Calculated properties

Task: estimate the HSE result for MoRuCoAl (Pmmm).
Answer: longitudinal speed of sound in a polycrystal 6.609 km/s, transverse speed of sound in a polycrystal 3.671 km/s and elastic Debye temperature 510.6 K

Task: estimate the MACE-MPA-0 (machine-learned potential) result for MgScIr4 (F-43m).
Answer: longitudinal speed of sound in a polycrystal 4.534 km/s, transverse speed of sound in a polycrystal 2.177 km/s and elastic Debye temperature 286.5 K

Task: estimate the PET-MAD-S 1.6 (machine-learned potential) result for ZnPo (F-43m).
Answer: longitudinal speed of sound in a polycrystal 3.020 km/s, transverse speed of sound in a polycrystal 1.585 km/s and elastic Debye temperature 166.8 K

Q: What does GGA-PBEsol give for CoPb<sub>2</sub> (C2/m)?
A: The longitudinal speed of sound in a polycrystal is 2.797 km/s, the transverse speed of sound in a polycrystal is 1.377 km/s and the elastic Debye temperature is 165.7 K.

Q: What does PET-OMat-S (machine-learned potential) give for Cs2CeI6 (No. 225)?
A: The longitudinal speed of sound in a polycrystal is 1.633 km/s, the transverse speed of sound in a polycrystal is 0.927 km/s and the elastic Debye temperature is 82.94 K.

Task: estimate the PET-OMAD-S (machine-learned potential) result for CoPTe (P2<sub>1</sub>3).
Answer: longitudinal speed of sound in a polycrystal 5.799 km/s, transverse speed of sound in a polycrystal 3.436 km/s and elastic Debye temperature 448.6 K

Q: What does GGA-PBEsol give for InGaB<sub>2</sub>N<sub>4</sub> (P3m1)?
A: The longitudinal speed of sound in a polycrystal is 7.265 km/s, the transverse speed of sound in a polycrystal is 3.421 km/s and the elastic Debye temperature is 543.1 K.

Q: What does GFN1-xTB (tight binding) give for Rh<sub>7</sub>Si (Fm-3m)?
A: The longitudinal speed of sound in a polycrystal is 5.363 km/s, the transverse speed of sound in a polycrystal is 2.906 km/s and the elastic Debye temperature is 399.4 K.

Q: What does GGA-PBEsol give for ordered Sn<sub>0.5</sub>Ge<sub>0.5</sub> (P6<sub>3</sub>mc)?
A: The longitudinal speed of sound in a polycrystal is 4.141 km/s, the transverse speed of sound in a polycrystal is 2.391 km/s and the elastic Debye temperature is 258.6 K.

Q: What does MACE-MPA-0 (machine-learned potential) give for TaPt2 (Fd-3m) (on the lattice of TaCo2)?
A: The longitudinal speed of sound in a polycrystal is 6.946 km/s, the transverse speed of sound in a polycrystal is 3.325 km/s and the elastic Debye temperature is 476.6 K.

Task: estimate the r²SCAN result for VRuCoGa (P4mm).
Answer: longitudinal speed of sound in a polycrystal 6.160 km/s, transverse speed of sound in a polycrystal 3.335 km/s and elastic Debye temperature 475.2 K

Task: estimate the GGA-PBEsol result for Ga<sub>5</sub>AlP<sub>2</sub>As<sub>4</sub> (Pmm2).
Answer: longitudinal speed of sound in a polycrystal 5.388 km/s, transverse speed of sound in a polycrystal 3.122 km/s and elastic Debye temperature 369.2 K

When TiN (B1, Fm-3m) is measured, the Debye temperature is 636 K (calorimetric, computed per mole of metal atoms only, low-temperature specific heat). When TiN (Fm-3m) is measured, the longitudinal speed of sound is 9.4 km/s (Brillouin scattering) and the transverse speed of sound is 5.72 km/s (Brillouin scattering).
Task: estimate the GGA-PBEsol result for TiN (P-6m2).
Answer: longitudinal speed of sound in a polycrystal 9.632 km/s, transverse speed of sound in a polycrystal 5.596 km/s and elastic Debye temperature 871.2 K

Task: estimate the GGA-PBEsol result for Cr<sub>2</sub>CdC (R3m).
Answer: longitudinal speed of sound in a polycrystal 6.255 km/s, transverse speed of sound in a polycrystal 3.639 km/s and elastic Debye temperature 525.6 K

Q: What does GGA-PBEsol give for Ta<sub>2</sub>Nb<sub>2</sub>Ru<sub>5</sub>Co (P-1) (remark: doubtful: it relaxed to a cell whose proportions differ from the given one's by over 8%)?
A: The longitudinal speed of sound in a polycrystal is 5.690 km/s, the transverse speed of sound in a polycrystal is 2.864 km/s and the elastic Debye temperature is 389.6 K.

Q: What does r²SCAN give for Fe2Ru5Si (Pbam) (remark: not the ground state)?
A: The longitudinal speed of sound in a polycrystal is 6.470 km/s, the transverse speed of sound in a polycrystal is 3.487 km/s and the elastic Debye temperature is 493.4 K.